Computed values

- am-InGaZnO$_{4}$, O atom (bonded to 1 In, 1 Ga and 1 Zn; 2.85 Å from the defect) at an O vacancy holding one H (charge +1; as H on metal; the missing O was bonded to 3 In and 1 Ga; nearest metals In at 2.1 Å, In at 2.2 Å, Ga at 2.3 Å, In at 2.3 Å and Ga at 3.3 Å): r2SCAN meta-GGA (remark: not checked against measurements; a learned potential made the glass; without the cell's charged background, about 0.2 eV higher per unit of positive charge; with the core hole its sign may differ) initial-state O 1s binding energy relative to the average for oxygen in the defect-free film -0.21 eV, initial-state chemical shift of the O 1s XPS binding energy from the same atom's defect-free value 0.13 eV
- amorphous In-Ga-Zn oxide (In:Ga:Zn = 1:3:2), O atom (neighbours Ga at 1.83 Å (which has 4 O), Ga at 1.84 Å (5 O), Zn at 1.98 Å (4 O); 3.17 Å from the defect) at an O vacancy holding one H (charge +1; as H on metal; the missing O was bonded to 1 In and 2 Ga; nearest metals Ga at 1.8 Å, In at 2.1 Å, Ga at 2.8 Å, Ga at 3.2 Å and Ga at 3.2 Å): r2SCAN meta-GGA (remark: not checked against measurements; a learned potential made the glass; without the cell's charged background, about 0.2 eV higher per unit of positive charge; with the core hole its sign may differ) initial-state O 1s binding energy relative to the average for oxygen in the defect-free film 0.04 eV, initial-state chemical shift of the O 1s XPS binding energy from the same atom's defect-free value -0.32 eV
- amorphous oxide of In and Ga in the atomic ratio 1:2, O atom (bonded to 3 Ga; 3.12 Å from the defect) at interstitial H (charge -1; as a hydroxyl; nearest metals Ga at 2.5 Å, In at 2.6 Å, Ga at 2.6 Å, In at 2.8 Å and Ga at 2.9 Å): r2SCAN meta-GGA (remark: not checked against measurements; a learned potential made the glass; metals trap two of the electrons, and in HSE06 such forms are almost never as stable as charge +1; includes a lasting rearrangement of the glass; without the cell's charged background, about 0.2 eV higher per unit of positive charge; with the core hole its sign may differ) initial-state O 1s binding energy relative to the average for oxygen in the defect-free film -0.08 eV, initial-state chemical shift of the O 1s XPS binding energy from the same atom's defect-free value -0.31 eV
- amorphous 2:2:1 indium-gallium-zinc oxide, O atom (bonded to 1 In, 2 Ga and 1 Zn; 3.78 Å from the defect) at interstitial H (charge +1; as a hydroxyl; nearest metals In at 2.4 Å, In at 2.6 Å, Ga at 2.7 Å, In at 3.1 Å and In at 3.3 Å): r2SCAN meta-GGA (remark: not checked against measurements; a learned potential made the glass; includes a lasting rearrangement of the glass; without the cell's charged background, about 0.2 eV higher per unit of positive charge; with the core hole its sign may differ) initial-state O 1s binding energy relative to the average for oxygen in the defect-free film 0.37 eV, initial-state chemical shift of the O 1s XPS binding energy from the same atom's defect-free value 0.15 eV
- amorphous 3:1:2 indium-gallium-zinc oxide, O atom (neighbours Zn at 1.98 Å (which has 4 O), In at 2.13 Å (6 O), In at 2.19 Å (6 O), In at 2.23 Å (5 O)), defect-free, melt-quenched sample 2: r2SCAN meta-GGA (remark: not checked against measurements; a learned potential made the glass) initial-state O 1s binding energy relative to the average for oxygen in the defect-free film -0.54 eV
- amorphous In-Ga-Zn oxide (In:Ga:Zn = 1:1:2), O atom (bonded to 2 In and 2 Zn; 3.76 Å from the defect) at an O vacancy holding two H (charge +2; as one H on metal and a hydroxyl; the missing O was bonded to 1 In, 1 Ga and 2 Zn; nearest metals In at 2.0 Å, Zn at 2.2 Å, Zn at 2.4 Å, Ga at 2.6 Å and Zn at 3.5 Å): r2SCAN meta-GGA (remark: not checked against measurements; a learned potential made the glass; includes a lasting rearrangement of the glass; without the cell's charged background, about 0.2 eV higher per unit of positive charge; with the core hole its sign may differ) initial-state O 1s binding energy relative to the average for oxygen in the defect-free film -0.16 eV, initial-state chemical shift of the O 1s XPS binding energy from the same atom's defect-free value -0.07 eV
- amorphous In-Ga-Zn oxide (In:Ga:Zn = 2:1:1), O atom (neighbours Zn at 1.92 Å (which has 4 O), Zn at 2.08 Å (4 O), In at 2.14 Å (5 O), In at 2.15 Å (5 O); 3.33 Å from the defect) at an O vacancy (charge +2; the missing O was bonded to 3 In and 1 Zn; nearest metals Zn at 2.1 Å, In at 2.2 Å, In at 2.8 Å, In at 2.9 Å and Ga at 3.1 Å): r2SCAN meta-GGA (remark: not checked against measurements; a learned potential made the glass; includes a lasting rearrangement of the glass; without the cell's charged background, about 0.2 eV higher per unit of positive charge; with the core hole its sign may differ) initial-state O 1s binding energy relative to the average for oxygen in the defect-free film 0.44 eV, initial-state chemical shift of the O 1s XPS binding energy from the same atom's defect-free value 0.56 eV
- am-Ga$_{2}$O$_{3}$, O atom (bonded to 3 Ga; 3.27 Å from the defect) at an O vacancy holding two H (charge 0; as two H on metals; the missing O was bonded to 4 Ga; nearest metals Ga at 1.8 Å, Ga at 2.1 Å, Ga at 2.2 Å, Ga at 2.3 Å and Ga at 3.2 Å): r2SCAN meta-GGA (remark: not checked against measurements; a learned potential made the glass; with the core hole its sign may differ) initial-state O 1s binding energy relative to the average for oxygen in the defect-free film -0.01 eV, initial-state chemical shift of the O 1s XPS binding energy from the same atom's defect-free value -0.15 eV
- amorphous In2O3, O atom (bonded to 4 In; 3.37 Å from the defect) at interstitial H (charge +1; as a hydroxyl; nearest metals In at 2.9 Å, In at 2.9 Å, In at 2.9 Å, In at 3.1 Å and In at 3.1 Å): r2SCAN meta-GGA (remark: not checked against measurements; a learned potential made the glass; without the cell's charged background, about 0.2 eV higher per unit of positive charge; with the core hole its sign may differ) initial-state O 1s binding energy relative to the average for oxygen in the defect-free film 0.27 eV, initial-state chemical shift of the O 1s XPS binding energy from the same atom's defect-free value -0.04 eV
- amorphous 10:1:1 indium-gallium-zinc oxide, O atom (bonded to 3 In; 3.90 Å from the defect) at an O vacancy holding one H (charge +1; as H on metal; the missing O was bonded to 3 In; nearest metals In at 2.0 Å, In at 2.3 Å, In at 2.4 Å, In at 3.1 Å and In at 3.6 Å): r2SCAN meta-GGA (remark: not checked against measurements; a learned potential made the glass; without the cell's charged background, about 0.2 eV higher per unit of positive charge; with the core hole its sign may differ) initial-state O 1s binding energy relative to the average for oxygen in the defect-free film -0.09 eV, initial-state chemical shift of the O 1s XPS binding energy from the same atom's defect-free value -0.06 eV
- amorphous oxide of In and Zn in the atomic ratio 5:1, O atom (bonded to 3 In and 1 Zn; to 4 In and 1 Zn without the defect; 3.24 Å from the defect) at an O vacancy holding one H (charge +1; as H on metal; the missing O was bonded to 4 In; nearest metals In at 2.0 Å, In at 2.2 Å, In at 2.8 Å, In at 3.0 Å and In at 3.6 Å): r2SCAN meta-GGA (remark: not checked against measurements; a learned potential made the glass; without the cell's charged background, about 0.2 eV higher per unit of positive charge; with the core hole its sign may differ) initial-state O 1s binding energy relative to the average for oxygen in the defect-free film -0.23 eV, initial-state chemical shift of the O 1s XPS binding energy from the same atom's defect-free value -0.06 eV
- amorphous In-Ga-Zn oxide (In:Ga:Zn = 4:1:1), O atom (bonded to 4 In; 3.47 Å from the defect) at interstitial H (charge +1; as a hydroxyl; nearest metals In at 2.4 Å, In at 2.8 Å, In at 2.8 Å, In at 2.9 Å and Ga at 3.0 Å): r2SCAN meta-GGA (remark: not checked against measurements; a learned potential made the glass; without the cell's charged background, about 0.2 eV higher per unit of positive charge; with the core hole its sign may differ) initial-state O 1s binding energy relative to the average for oxygen in the defect-free film 0.25 eV, initial-state chemical shift of the O 1s XPS binding energy from the same atom's defect-free value 0.24 eV
- amorphous 1:1:4 indium-gallium-zinc oxide, O atom (bonded to 4 Zn; 2.98 Å from the defect) at interstitial H (charge +1; as a hydroxyl; nearest metals Zn at 2.4 Å, Zn at 2.4 Å, Zn at 2.5 Å, Zn at 2.7 Å and Zn at 2.8 Å): r2SCAN meta-GGA (remark: not checked against measurements; a learned potential made the glass; without the cell's charged background, about 0.2 eV higher per unit of positive charge; with the core hole its sign may differ) initial-state O 1s binding energy relative to the average for oxygen in the defect-free film -0.29 eV, initial-state chemical shift of the O 1s XPS binding energy from the same atom's defect-free value -0.14 eV
- amorphous 4:2:3 indium-gallium-zinc oxide, O atom (bonded to 3 In; 3.99 Å from the defect) at interstitial H (charge +1; as a hydroxyl; nearest metals Zn at 2.4 Å, In at 2.5 Å, Zn at 2.6 Å, In at 2.7 Å and Ga at 3.0 Å): r2SCAN meta-GGA (remark: not checked against measurements; a learned potential made the glass; without the cell's charged background, about 0.2 eV higher per unit of positive charge; with the core hole its sign may differ) initial-state O 1s binding energy relative to the average for oxygen in the defect-free film 0.01 eV, initial-state chemical shift of the O 1s XPS binding energy from the same atom's defect-free value 0.08 eV
- amorphous In-Ga-Zn oxide (In:Ga:Zn = 5:1:6), O atom (bonded to 3 In and 1 Zn; 2.61 Å from the defect) at an O vacancy holding one H (charge -1; as H on metal; the missing O was bonded to 2 In and 2 Zn; nearest metals In at 1.6 Å, In at 1.9 Å, In at 2.5 Å, Zn at 2.5 Å and Zn at 2.8 Å): r2SCAN meta-GGA (remark: not checked against measurements; a learned potential made the glass; it may ionize in a larger cell; metals trap two of the electrons, and in HSE06 such forms are almost never as stable as charge +1; includes a lasting rearrangement of the glass; without the cell's charged background, about 0.2 eV higher per unit of positive charge; with the core hole its sign may differ) initial-state O 1s binding energy relative to the average for oxygen in the defect-free film 0.26 eV, initial-state chemical shift of the O 1s XPS binding energy from the same atom's defect-free value 0.24 eV
- amorphous 5:1:3 indium-gallium-zinc oxide, O atom (bonded to 3 In and 1 Zn; 2.77 Å from the defect) (the 2nd highest in shift of 3 such) at interstitial H (charge -1; as H on metal; nearest metals In at 2.0 Å, In at 2.0 Å, Zn at 2.4 Å, Zn at 2.8 Å and In at 3.6 Å): r2SCAN meta-GGA (remark: not checked against measurements; a learned potential made the glass; usually not the lowest form at this charge; without the cell's charged background, about 0.2 eV higher per unit of positive charge; with the core hole its sign may differ) initial-state O 1s binding energy relative to the average for oxygen in the defect-free film -0.08 eV, initial-state chemical shift of the O 1s XPS binding energy from the same atom's defect-free value 0.05 eV
- amorphous 3:2:1 indium-gallium-zinc oxide, O atom (bonded to 3 In and 1 Ga; 3.09 Å from the defect) at an O vacancy (charge 0; the missing O was bonded to 2 In and 2 Ga; nearest metals In at 1.9 Å, Ga at 2.2 Å, In at 2.3 Å, Ga at 2.4 Å and In at 2.9 Å): r2SCAN meta-GGA (remark: not checked against measurements; a learned potential made the glass; with the core hole its sign may differ) initial-state O 1s binding energy relative to the average for oxygen in the defect-free film -0.03 eV, initial-state chemical shift of the O 1s XPS binding energy from the same atom's defect-free value -0.10 eV
- amorphous In-Ga oxide (In:Ga = 3:1), O atom (bonded to 4 In; to 3 In without the defect; 3.98 Å from the defect) at an O vacancy (charge +2; the missing O was bonded to 4 In; nearest metals In at 2.0 Å, In at 2.2 Å, In at 2.3 Å, In at 3.0 Å and Ga at 3.2 Å): r2SCAN meta-GGA (remark: not checked against measurements; a learned potential made the glass; without the cell's charged background, about 0.2 eV higher per unit of positive charge; with the core hole its sign may differ) initial-state O 1s binding energy relative to the average for oxygen in the defect-free film -0.13 eV, initial-state chemical shift of the O 1s XPS binding energy from the same atom's defect-free value 0.23 eV
- amorphous In-Zn oxide (In:Zn = 1:1), O atom (bonded to 2 In and 2 Zn; 2.80 Å from the defect) at interstitial H (charge -1; as H on metal; nearest metals In at 1.8 Å, In at 2.0 Å, In at 2.9 Å, In at 2.9 Å and In at 3.0 Å): r2SCAN meta-GGA (remark: not checked against measurements; a learned potential made the glass; usually not the lowest form at this charge; without the cell's charged background, about 0.2 eV higher per unit of positive charge; with the core hole its sign may differ) initial-state O 1s binding energy relative to the average for oxygen in the defect-free film -0.14 eV, initial-state chemical shift of the O 1s XPS binding energy from the same atom's defect-free value -0.17 eV
- amorphous In-Ga-Zn oxide (In:Ga:Zn = 2:1:2), O atom (bonded to 1 In and 2 Zn; 3.94 Å from the defect) at an O vacancy (charge 0; the missing O was bonded to 1 In, 1 Ga and 1 Zn; nearest metals Ga at 1.5 Å, Zn at 1.6 Å, In at 2.2 Å, Zn at 3.3 Å and Zn at 3.4 Å): r2SCAN meta-GGA (remark: not checked against measurements; a learned potential made the glass; with the core hole its sign may differ) initial-state O 1s binding energy relative to the average for oxygen in the defect-free film -0.40 eV, initial-state chemical shift of the O 1s XPS binding energy from the same atom's defect-free value 0.00 eV
- amorphous In-Zn oxide (In:Zn = 1:3), O atom (bonded to 1 In and 3 Zn; 3.06 Å from the defect) at interstitial H (charge +1; as a hydroxyl; nearest metals Zn at 2.5 Å, Zn at 2.5 Å, Zn at 2.6 Å, Zn at 2.6 Å and Zn at 2.6 Å): r2SCAN meta-GGA (remark: not checked against measurements; a learned potential made the glass; includes a lasting rearrangement of the glass; without the cell's charged background, about 0.2 eV higher per unit of positive charge; with the core hole its sign may differ) initial-state O 1s binding energy relative to the average for oxygen in the defect-free film -0.01 eV, initial-state chemical shift of the O 1s XPS binding energy from the same atom's defect-free value -0.18 eV
- amorphous oxide of Ga and Zn in the atomic ratio 1:5, O atom (bonded to 1 Ga and 3 Zn; 3.14 Å from the defect) at interstitial H (charge -1; as H on metal; nearest metals Zn at 1.6 Å, Zn at 1.7 Å, Zn at 2.2 Å, Zn at 2.8 Å and Zn at 3.2 Å): r2SCAN meta-GGA (remark: not checked against measurements; a learned potential made the glass; usually not the lowest form at this charge; includes a lasting rearrangement of the glass; without the cell's charged background, about 0.2 eV higher per unit of positive charge; with the core hole its sign may differ) initial-state O 1s binding energy relative to the average for oxygen in the defect-free film -0.34 eV, initial-state chemical shift of the O 1s XPS binding energy from the same atom's defect-free value -0.09 eV
- amorphous 1:2:1 indium-gallium-zinc oxide, O atom (bonded to 2 Ga and 1 Zn; 3.34 Å from the defect) at an O vacancy holding one H (charge -1; as H on metal; the missing O was bonded to 3 In and 1 Ga; nearest metals Ga at 2.3 Å, In at 2.3 Å, In at 2.4 Å, In at 2.5 Å and Zn at 3.1 Å): r2SCAN meta-GGA (remark: not checked against measurements; a learned potential made the glass; it may ionize in a larger cell; metals trap two of the electrons, and in HSE06 such forms are almost never as stable as charge +1; includes a lasting rearrangement of the glass; without the cell's charged background, about 0.2 eV higher per unit of positive charge; with the core hole its sign may differ) initial-state O 1s binding energy relative to the average for oxygen in the defect-free film -0.57 eV, initial-state chemical shift of the O 1s XPS binding energy from the same atom's defect-free value 0.06 eV
- amorphous oxide of Ga and Zn in the atomic ratio 2:1, O atom (bonded to 2 Ga and 1 Zn; 2.86 Å from the defect) at an O vacancy holding one H (charge +1; as H on metal; the missing O was bonded to 3 Ga; nearest metals Ga at 1.8 Å, Ga at 2.0 Å, Ga at 2.3 Å, Ga at 3.3 Å and Zn at 3.4 Å): r2SCAN meta-GGA (remark: not checked against measurements; a learned potential made the glass; without the cell's charged background, about 0.2 eV higher per unit of positive charge; with the core hole its sign may differ) initial-state O 1s binding energy relative to the average for oxygen in the defect-free film 1.01 eV, initial-state chemical shift of the O 1s XPS binding energy from the same atom's defect-free value 0.31 eV